First-principles data

Crystal & Symmetry & Case & Functional & Remark & ⁷³Ge principal hyperfine coupling constant of smallest magnitude [MHz] & ⁷³Ge principal hyperfine coupling constant of intermediate magnitude [MHz] & Principal component of A(⁷³Ge) with the largest absolute value [MHz] \\
\hline
rutile germanium dioxide & P42/mnm & Pd substitutional on Ge (PdGe), charge -1, spin 1/2, about C2h symmetry, nucleus: Ge with 6 O at 1.86 to 1.92 Å, 3.43 Å from the atom with the most spin, mean of 2 alike & HSE & rough, as it's sensitive to the k-mesh; the isotropic part lacks core polarization & -2.07 & -2.15 & -2.46 \\